Calculated properties

With r2SCAN+rVV10, we obtain for a C atom (bonded to 3 H and C) of intact adsorbed RuCpEt(CO)2 on hydroxylated monoclinic HfO2(-111), with 2.3 terminal OH and 2.3 bridging OH per nm² (coverage 0.76 per nm²) a shortest C–H bond length of 1.09 angstrom, a longest C-H bond distance of 1.10 angstrom, a C–C bond length of 1.52 angstrom and a z − z(top heavy atom of the adsorbate-free surface) of 1.9 angstrom. With r2SCAN+rVV10, we obtain for a C atom (in C6H18N3Ti; bonded to 3 H and N; C-N 1.48 Å) of the adsorbed product of the step Ti(NMe2)4 → Ti(NMe2)3* + NMe2* on bare Si(100) in the p(2×2) buckled-dimer reconstruction (surface concentration Γ = 0.85 nm⁻²) (remark: the product may have lower forms) a shortest C–H bond length of 1.09 angstrom, a longest C-H bond distance of 1.10 angstrom and a z − z(top heavy atom of the adsorbate-free surface) of 1.1 angstrom. Calculations on a C atom (in C2H5; bonded to 2 H and C, and to Si of the surface) of reacted AlEt3 (split into C4H10AlF (with F from the slab, on F) and C2H5 (on Si)) on (0001)-oriented β-Si3N4 with 6.0 F per nm² and 6.0 NH per nm² (surface concentration Γ = 0.67 nm⁻²) with r2SCAN+rVV10 (remark: other products may be lower) yield a shortest C–H bond length of 1.09 angstrom, a longest C-H bond distance of 1.10 angstrom, a C–C bond length of 1.53 angstrom, a C–Si bond length to the surface of 1.86 angstrom and a z − z(top heavy atom of the adsorbate-free surface) of 0.5 angstrom. With r2SCAN+rVV10, we obtain for a C atom (in C2H5; bonded to 2 H and C, and to Al of the surface) of reacted GaEt3 (split into C4H10Ga (on Al and N) and C2H5 (on Al)) on pristine AlN (10-10) facet (surface concentration Γ = 1.08 nm⁻²) (remark: other products may be lower) a shortest C–H bond length of 1.09 angstrom, a longest C-H bond distance of 1.10 angstrom, a C–C bond length of 1.53 angstrom, a C–Al bond length to the surface of 1.98 angstrom and a z − z(top heavy atom of the adsorbate-free surface) of 2.1 angstrom.